KBiO2 (space group C2/c), 300 K by r2SCAN -> median phonon MFP for thermal transport 29 nm, median group velocity of heat-carrying phonons 1.7 km/s, median τ of heat-carrying phonons 16 ps
Na5PuO6 (space group C2/m), 300 K by r2SCAN -> upper cut-off frequency enclosing 50% of the integrated spectral thermal conductivity κ(ω) 70 1/cm, upper cut-off frequency enclosing 90% of the integrated spectral thermal conductivity κ(ω) 481 1/cm
Er3CuSnS7 (space group P6_3) by r2SCAN -> wavenumber of the most intense Raman band 350 1/cm, integrated intensity of the strongest Raman line as a percentage of the total 53, absolute Raman scattering efficiency of the strongest line 3700 ×10⁻⁹ per cm per sr, total Raman scattering efficiency 6900 ×10⁻⁹ per cm per sr, average electronic dielectric constant 7.15
Bi3O4Br (space group Pnna) by r2SCAN -> high-frequency relative permittivity 5.19, ionic dielectric constant 17.9, real part of the refractive index 2.28, birefringence 0.055, sub-bandgap reflectance 0.152, high-frequency polarizability α∞ 22.1 Å³ per formula unit
delafossite AgRhO2 (space group R-3m), 300 K by r2SCAN -> cubic anharmonicity of the forces at classical thermal amplitudes as a percentage of the harmonic term 15, Γ_4ph as a percentage of Γ_total for heat-carrying phonons 17, coherence contribution to lattice thermal conductivity in percent 0.00
RbNdTe4 (space group P4/nbm), at 300 K by r2SCAN+rVV10 -> median phonon MFP for thermal transport 19 nm, median group velocity of heat-carrying phonons 1.6 km/s, median τ of heat-carrying phonons 11 ps
Ba2PN3 (space group P-1), 300 K by r2SCAN -> median phonon MFP for thermal transport 13 nm, median group velocity of heat-carrying phonons 2.4 km/s, median τ of heat-carrying phonons 4.9 ps
BaSnO2 (space group P2_1/c), 300 K by r2SCAN -> median phonon MFP for thermal transport 14 nm, median group velocity of heat-carrying phonons 2.0 km/s, median τ of heat-carrying phonons 6.6 ps
SmNiSi2 (space group Cmcm) by r2SCAN -> electrical resistivity at 300 K 19.0 micro-ohm cm
K2U2O7 (space group P21/c) by r2SCAN + spin-orbit coupling -> relaxation-time-normalized electrical conductivity of the undoped crystal along its most conductive axis at 900 K 0.00074 ×10¹⁸ per Ω m s, electrical conductivity divided by relaxation time (undoped, second-best conducting axis, 900 K) 0.00065 ×10¹⁸ per Ω m s, undoped electrical conductivity normalised by relaxation time τ (third principal axis, 900 K) 0.00024 ×10¹⁸ per Ω m s
Cu2AuInS4 (space group I-42m) by r2SCAN -> mean phonon frequency ⟨ω⟩ for Cu atoms 136 1/cm, mean phonon frequency ⟨ω⟩ for Au atoms 52 1/cm, mean phonon frequency ⟨ω⟩ for In atoms 117 1/cm, mean phonon frequency ⟨ω⟩ for S atoms 256 1/cm
La3YO6 (space group Ia-3), electrons by HSE06 + spin-orbit coupling -> thermopower at 600 K for a doping level of 1e+18 cm⁻³ -520 uV/K, thermopower at 600 K for a doping level of 1e+19 cm⁻³ -324 uV/K, thermopower at 600 K for a doping level of 1e+20 cm⁻³ -145 uV/K, thermopower at 600 K for a doping level of 1e+21 cm⁻³ -33 uV/K